formula; space group; case; method; remark; EA [eV]; measured
CdZn2O3; I-4m2; (100) surface, 5.0 Å film; PBEsol; -; 4.73; -
BiSb5SeTe8; Cm; sheet, 1 monolayer; HSE06+D3; doubtful; 4.15; -
ScSeCl; Pmmn; sheet, 3-layer; EV93; -; 4.17; -
SrS3; -; (100) film, ca. 13 Å thick, outermost sulfur exchanged for tellurium; HSE06; -; 3.62; -
ZnBr2; I-42d; (110)-oriented surface, 8.2 Å thick film; HSE06; -; 3.54; -
TeAsCl; P3m1; sheet, 1 layer; MS0; doubtful; 3.63; -
RbAgO2; C2/c; (100)-oriented surface, 13.1 Å thick film; PBEsol; -; 4.20; -
KO3I; P2_1/m; (100)-oriented surface, 8.3 Å thick film; WC; -; 2.76; -
LiAuH2; R-3m; (11-20)-oriented surface, 14.1 Å thick film; rev-vdW-DF2; doubtful: the k-points may have missed a band edge, or a crossing of bands; 4.22; -
Li2ThBr6; P-31m; sheet, 1 layer; rVV10; -; 3.62; -
CdZnO2; Cmc21; (110) surface, 9.1 Å film; r2SCAN; doubtful: the cells may differ in a second way, such as a distortion that only some of them made, so their differences needn't come from the stated change; 4.98; -
YHOSe; P21/m; (100) surface, 5.1 Å film; r²SCAN+D3(BJ)-ATM; -; 2.67; -
Cu2ZrS3; -; sheet; HSE06; -; 4.44; -
ScNbO4; C2/c; (010)-oriented surface, 15.7 Å thick film; GAM; doubtful: the cells may differ in a second way, such as a distortion that only some of them made, so their differences needn't come from the stated change; 3.21; -
Tl2HgSnTe4; I-42m; (100)-oriented surface, 16.8 Å thick film; HISS+SOC; -; 4.57; -
Rb2NaAs; P6_3/mmc; (10-10)-oriented surface, 9.3 Å thick film; HSE06; -; 2.09; -
SnPtS2Se2; Cm; sheet, 2-layer; optB86b-vdW; doubtful; 4.72; -
Ge6SnSe8; -; sheet; PBEsol; -; 4.76; -
Sr2SiO4; Fddd; (010)-oriented surface, 12.7 Å thick film; r²SCAN+D3(BJ)-ATM; -; 2.04; -
CsScS2; P6_3/mmc; (11-20)-oriented surface, 3.8 Å thick film; r²SCAN+rVV10; -; 2.07; -
Ga2PSb; I-42d; (110) surface, 16.3 Å film; mTASK; -; 3.37; -
Sr2Sc2O5; C2/m; (010)-oriented surface, 8.2 Å thick film; r2SCAN; -; 1.03; -
CaAuAs; P63mc; (11-20) surface, 8.8 Å film; r2SCAN; -; 3.33; -
Ba2CuGe2O7; P-421m; (100) surface, 8.5 Å film; r2SCAN; -; 3.21; -
Ag2SnSe3; -; (010) film, about 13 Å thick ({110} on the underlying cubic axes), with S for the outermost Se; HSE06; -; 5.18; -
IrF3; R-3c; (10-10) surface, 7.1 Å film; PBEsol; -; 6.06; -
CoAlCl6; -; sheet; HSE06; -; 4.91; -
Li2MgTiO4; I-4m2; (100)-oriented surface, 10.1 Å thick film; SOGGA; -; 3.58; -
ordered Ge0.5Si0.5O2; P-42_1m; (001)-oriented surface, 5.6 Å thick film; LDA; -; 5.36; -
Mg2ZnS2Se; Cmc21; (100) surface, 6.0 Å film; PBEsol; -; 3.00; -
Ga2O3; Pbcn; (010) surface, 7.5 Å film; r²SCAN+D3(BJ)-ATM; -; 5.29; Ga2O3 (C2/m): electron affinity 4 eV
Rb2TiBr4I2; C2/m; (010)-oriented surface, 15.0 Å thick film; PBEsol; -; 4.83; -